DFT results

formula & symmetry & theory & result \\
\hline
Tl$_2$MgF$_8$ & #12 & HSE06 & calculated minimum direct band gap 4.30 eV; calculated SOC-corrected band gap 4.32 eV; calculated SOC-corrected minimum direct gap 4.32 eV \\
Ba2NiOsO6 & Fm-3m & r²SCAN+U & real part of the dielectric constant at a wavelength of 633 nm 6.8; dielectric loss factor ε″ at 633 nm wavelength 0.44 \\
Sc39N34 & P-3m1 & r2SCAN & NN Sc–N separation 2.15 Å \\
TiTaCo$_2$ & #123 & r2SCAN & maximum ρλ over the transport axes 13.0 ×10⁻¹⁶ Ω m²; spin polarisation of the current 34 % \\
Ca$_6$Au$_5$In & #65 & r2SCAN & bare intraband plasma frequency ħω_p 4.93 eV; lowest principal unscreened plasma frequency 4.29 eV; lowest plasmon energy ħω_pl 10.85 eV; localised surface plasmon Q factor (−ε$_1$/ε$_2$) for 633 nm light 1.8; opaque-surface solar absorptance α$_{sol}$ 29 %; luminous transmittance of a 10 nm thick film 62 % \\
CaRh$_3$Sn$_2$ & #191 & r2SCAN & ε″ (interband, 3 eV) 7.0; ε″ (interband, 5 eV) 6.2 \\
Ca$_2$Bi$_4$Ti$_5$O$_{18}$ & #41 & r2SCAN & average Bader charge of Ca 1.61 e; average Bader charge of Bi 1.99 e; average Bader charge of Ti 2.32 e; average Bader charge of O -1.26 e \\
AgPdF$_6$ & #2 & r²SCAN shifted to the HSE06 gap & calculated E$_{onset}$ − E$_g$ 0.05 eV; direct absorption edge (α = 10 μm⁻¹) 2.95 eV; 589 nm absorption coefficient due to k-conserving transitions 0.00 per μm; theoretical maximum power conversion efficiency of a 0.5 μm thick solar cell from direct absorption 12.7 % \\